Copper incorporated on the aluminum sublattice (CuAl) in corundum (Al₂O₃) (most favourable atomic arrangement for each defect charge) was studied in HSE06 (remark: not checked against measurements), where its relaxation volume (charge -2, Fermi level at the valence band top) equals 9.5 Å³, its relaxation volume (charge -2, Fermi level at the conduction band bottom) equals -6.9 Å³, its slope of the formation energy with tensile biaxial strain in the (001) plane (charge -2, Fermi level at the valence band top) equals -433 meV/% and its slope of the formation energy with tensile strain under uniaxial stress along [100] (charge -2, Fermi level at the valence band top) equals -152 meV/%.

Within r²SCAN, the Ge vacancy at the Lomer edge dislocation in Ge in Fd-3m (Burgers vector 1/2⟨110⟩, line along ⟨110⟩, glide plane (001), core structure: 5/7 ring, one defect per 16.1 Å of line) (remark: the crystal between the cell's cores is strongly sheared) is found to have a relaxation volume (in the bulk, charge 0) of -21.6 Å³.

Within r²SCAN, a vacancy on the tungsten sublattice (VW) in W₅Si₃ in I4/mcm (W site, Wyckoff 4b) is found to have a relaxation volume (192-site supercell) of -8.0 Å³ and a distance from the vacant site to the nearest W atom of 2.28 Å.

The silicon-vacancy pair (SiHf–VHf) in m-HfO₂ (in the lowest-energy configuration along its migration path) was studied in r²SCAN (remark: a rival form or path lies close; an unsure charge correction; not checked against measurements), where its relaxation volume (charge -4, Fermi level at the valence band top) equals 12.4 Å³ and its relaxation volume (charge -4, Fermi level at the conduction band bottom) equals 8.9 Å³.